Simulation summary

## low-density non-crystalline InGaZnO$_{4}$ (mass density 5.53 g/cm³), O atom (bonded to 2 Ga and 1 Zn; 2.97 Å from the defect) at an O vacancy (charge 0; the missing O was bonded to 1 In, 2 Ga and 1 Zn; nearest metals Ga at 1.7 Å, Zn at 1.8 Å, In at 2.4 Å, Ga at 2.5 Å and Ga at 3.4 Å)
r²SCAN results
remark: such values missed their lab check; a learned potential made the glass
C_Q(¹⁷O): 5.87 MHz
electric field gradient asymmetry parameter: 0.55